According to HSE12, Al3GaP2Sb2 (Pm) (remark: doubtful: it includes the strain energy of another functional's geometry) has a mixing energy relative to Ga₂PSb and Al₂PSb in the Pmn21 structure of 15.25 meV/atom.